{"formula": "Sr2PO3N", "sg": "Pnma", "xc": "r²SCAN", "remark": "has imaginary modes", "most imaginary phonon frequency [cm-1]": -29, "highest phonon frequency [cm-1]": 1141, "highest longitudinal phonon frequency at gamma [cm-1]": 1141}
{"formula": "Sr₄V₃O₁₀", "sg": "Immm", "xc": "r2SCAN+U", "remark": "has imaginary modes", "most imaginary phonon frequency [cm-1]": -498}
{"formula": "DyPo", "sg": "Fm3̄m", "xc": "r2SCAN+rVV10", "remark": "has imaginary modes", "most imaginary phonon frequency [cm-1]": -37, "highest phonon frequency [cm-1]": 129}
{"formula": "Rb₂AuSbS₄", "sg": "Pbcm", "xc": "r2SCAN+rVV10", "remark": "has imaginary modes", "most imaginary phonon frequency [cm-1]": -11, "highest phonon frequency [cm-1]": 425, "highest longitudinal phonon frequency at gamma [cm-1]": 425}
{"formula": "In₂Te₂Se", "sg": "I4₁md", "xc": "r2SCAN+rVV10", "remark": "has imaginary modes", "most imaginary phonon frequency [cm-1]": -10, "highest phonon frequency [cm-1]": 236, "highest longitudinal phonon frequency at gamma [cm-1]": 234}
{"formula": "NASICON-type AgSn₂(PO₄)₃", "xc": "r²SCAN", "remark": "has imaginary modes", "most imaginary phonon frequency [cm-1]": -68, "highest phonon frequency [cm-1]": 1261, "highest longitudinal phonon frequency at gamma [cm-1]": 1261}
{"formula": "Ag₂VF₆", "sg": "P4₂/mnm", "xc": "r2SCAN+U", "remark": "has imaginary modes", "most imaginary phonon frequency [cm-1]": -40, "highest phonon frequency [cm-1]": 654, "highest longitudinal phonon frequency at gamma [cm-1]": 654}
{"formula": "HgSnSe", "sg": "R3m", "xc": "r2SCAN+rVV10", "remark": "has imaginary modes", "most imaginary phonon frequency [cm-1]": -20, "highest phonon frequency [cm-1]": 235, "highest longitudinal phonon frequency at gamma [cm-1]": 235}
{"formula": "MnTiMoO6", "sg": "P42nm", "xc": "r2SCAN+U", "remark": "has imaginary modes", "most imaginary phonon frequency [cm-1]": -163, "highest phonon frequency [cm-1]": 805}
{"formula": "Ag₂PtF₈", "sg": "C2/m", "xc": "r²SCAN", "remark": "has imaginary modes", "most imaginary phonon frequency [cm-1]": -63}
{"formula": "Ag₂AlAsSe₄", "sg": "I4̄", "xc": "r2SCAN+rVV10", "remark": "has imaginary modes", "most imaginary phonon frequency [cm-1]": -33, "highest phonon frequency [cm-1]": 362, "highest longitudinal phonon frequency at gamma [cm-1]": 352}
{"formula": "zinc pyroarsenate (Zn₂As₂O₇)", "sg": "C2/m", "xc": "r²SCAN", "remark": "has imaginary modes", "most imaginary phonon frequency [cm-1]": -87, "highest phonon frequency [cm-1]": 1052, "highest longitudinal phonon frequency at gamma [cm-1]": 1052}
{"formula": "Gd₂V₂O₇", "sg": "P1̄", "xc": "r2SCAN+U", "remark": "has imaginary modes", "most imaginary phonon frequency [cm-1]": -38, "highest phonon frequency [cm-1]": 916, "highest longitudinal phonon frequency at gamma [cm-1]": 914}
{"formula": "CaSn(CO₃)₂", "sg": "R3̄", "xc": "r²SCAN", "remark": "has imaginary modes", "most imaginary phonon frequency [cm-1]": -97, "highest phonon frequency [cm-1]": 1520, "highest longitudinal phonon frequency at gamma [cm-1]": 1520}
{"formula": "Rb₃Ti₂Cl₉", "sg": "Cmc2₁", "xc": "r2SCAN+U+rVV10", "remark": "has imaginary modes", "most imaginary phonon frequency [cm-1]": -13, "highest phonon frequency [cm-1]": 390, "highest longitudinal phonon frequency at gamma [cm-1]": 387}
{"formula": "La₃Al₂VO₉", "sg": "C2/m", "xc": "r2SCAN+U", "remark": "has imaginary modes", "most imaginary phonon frequency [cm-1]": -157, "highest phonon frequency [cm-1]": 805}